Crystal & Symmetry & Case & lab value & Functional & Remark & Result \\
\hline
Ni₅Sn & C2/m & - & - & HSE06 hybrid DFT & without LO-TO splitting & top zone-centre optical mode 280 cm-1 \\
LaNiIn₃ & I4̄m2 & - & - & LAK & doubtful: it includes the strain energy of another functional's geometry & formation energy -0.27 eV per atom \\
Ba₂ZrPtO₆ & Fm3̄m & - & - & DFT-LDA & - & cell volume per atom 13.2 A^3/atom \\
Ti4Pt4GeSi3 & I-42m & - & - & r2SCAN meta-GGA & - & directionally averaged hole effective mass (harmonic mean) 0.683 m0 \\
Ge₃S₃SeTe₂ & P31m & in the Hf₃S₃SeTe₂ lattice & - & r2SCAN+D3(BJ) & - & electronic density of states near the Fermi level (within about 0.2 eV) 0.464 states/eV per atom \\
Hg₂Te₂Se₃S & Cm & under biaxial strain of +0.75% in the (001) plane & - & HSE06+D3(BJ) & - & cell volume per atom 25.6 A^3/atom \\
Ti₂PdAu & Fm3̄m & - & - & TM & - & formation energy -0.33 eV per atom \\
La2GaNiB2N2 & P-4m2 & - & - & HSE06 hybrid DFT & - & formation energy -0.92 eV per atom \\
Pb₃Ga₃Ge₂SbO₁₄ & P321 & - & - & SG4 & - & calculated E_gap 2.64 eV \\
Cs₃KAu₂AsP & Pm & under biaxial strain of +2% in the (001) plane & - & DFT (PBEsol) & doubtful & mean electronic dielectric constant ε_∞ 7.369; polarization-averaged long-wavelength refractive index 2.715 \\
HfSb2 & P4/nmm & +6.75% shear strain between [110] and [001] & - & DFT (PBEsol) & - & electronic density of states near the Fermi level (within about 0.2 eV) 0.329 states/eV per atom; energy relative to the unstrained structure 9.779 meV/atom; shearing stress 2.161 GPa \\
Mg2SiO4 & Cmc21 & - & Mg2SiO4 (forsterite, Pnma): band gap = 7.8 eV & PBEsol+U & - & calculated E_gap 4.87 eV \\